{"compound": "RhSc4", "space_group": "I4/m", "method": "r²SCAN", "ρλ along the worst axis [×10⁻¹⁶ Ω m²]": 35.0}
{"compound": "Ho2Pd2In", "space_group": "P4/mbm", "method": "r²SCAN", "ρλ along the worst axis [×10⁻¹⁶ Ω m²]": 22.2}
{"compound": "Sn6Nb6Ca", "space_group": "P6/mmm", "method": "r²SCAN", "ρλ along the worst axis [×10⁻¹⁶ Ω m²]": 52.2}
{"compound": "HfSc2C2", "space_group": "R-3m", "method": "r²SCAN", "ρλ along the worst axis [×10⁻¹⁶ Ω m²]": 135}
{"compound": "Ga3La", "space_group": "C2/m", "method": "r²SCAN", "ρλ along the worst axis [×10⁻¹⁶ Ω m²]": 66.5}
{"compound": "Cu4RuSc5", "space_group": "P4/mmm", "method": "r²SCAN", "ρλ along the worst axis [×10⁻¹⁶ Ω m²]": 11.1}
{"compound": "VNiGa", "space_group": "P-62m", "method": "r²SCAN", "ρλ along the worst axis [×10⁻¹⁶ Ω m²]": 22.4}
{"compound": "Sr2Cu3GaSn4", "space_group": "P-4m2", "method": "r²SCAN", "ρλ along the worst axis [×10⁻¹⁶ Ω m²]": 35.5}
{"compound": "AlIn3Ca3", "space_group": "C2/m", "method": "r²SCAN", "ρλ along the worst axis [×10⁻¹⁶ Ω m²]": 44.3}
{"compound": "Ag4RuLa5", "space_group": "P4/mmm", "method": "r²SCAN", "ρλ along the worst axis [×10⁻¹⁶ Ω m²]": 27.9, "current spin polarisation P [%]": 0.0}
{"compound": "In2Pd9Mg", "space_group": "P4/mmm", "method": "r²SCAN", "ρλ along the worst axis [×10⁻¹⁶ Ω m²]": 11.5}
{"compound": "Y2Ni2In", "space_group": "P4/mbm", "method": "r²SCAN", "ρλ along the worst axis [×10⁻¹⁶ Ω m²]": 17.8}